Computed values

Task: estimate the vdW-DF2 result for Ta₄AuIn₃ in P4/mmm, tetragonal.
Answer: energy of formation 0.3 eV per atom

Q: What does LAK give for GeC in R3m?
A: The volume is 12 Å³ per atom.

Task: estimate the r²SCAN result for Hf3ZrCN2 in I4mm.
Answer: resistivity from phonons at 300 K (in the basal plane) 41.25 μΩ cm, resistivity from phonons at 300 K (along c) 35.70 μΩ cm, electron-phonon coupling constant λ 0.797 and electrons' mean free path at 300 K 3.268 nm

Q: What does PET-OMat-S (machine-learned potential) give for In₂Ga₂Al₃Sb₇ in R3m, rhombohedral?
A: The elastic constant C44 is 20.72 GPa, the Poisson's ratio (Hill average) is 0.269, the Vickers hardness (empirical estimate) is 3.495 GPa, the longitudinal speed of sound in a polycrystal is 3.894 km/s, the transverse speed of sound in a polycrystal is 2.187 km/s and the elastic Debye temperature is 228.4 K.

Q: What does PBEsol+DMFT give for Mo₂ZrN in Cmmm, orthorhombic?
A: The largest lasting moment of a d shell in the paramagnet is 0.120 μB, the largest instantaneous moment of a d shell is 1.765 μB and the mass enhancement of the quasiparticles is 1.100.

Q: What does GGA-PBEsol give for Ca₂MgCo₂ in Immm, orthorhombic?
A: The net moment is 0.3 μB per atom.

Q: What does GGA-PBEsol give for Sn3Si2C3 in Fmm2 (on the lattice of Ge3Si2C3)?
A: The lowest optical phonon at the zone centre (negative if imaginary) is 60.06 cm⁻¹.

Task: estimate the SCAN result for LaScNi₂Sn₂ in P-3m1, trigonal.
Answer: density of states within about 0.2 eV of the Fermi level 0.405 states/eV per atom

Q: What does WC give for ordered K₂S₀.₅Se₀.₅ in P4/mmm, tetragonal?
A: The computed band gap is 2.2 eV.

Task: estimate the GGA-PBEsol result for NaBeAs in P-6m2.
Answer: elastic constant C13 4.47 GPa, elastic constant C33 63.10 GPa, elastic constant C44 10.25 GPa and Poisson's ratio (Hill average) 0.242

Task: estimate the WC result for cubic Heusler MnNi₂Ga.
Answer: volume 12 Å³ per atom

Task: estimate the r²SCAN result for Sc₃PdNi₂ in P4/mmm, tetragonal.
Answer: energy of formation -0.6 eV per atom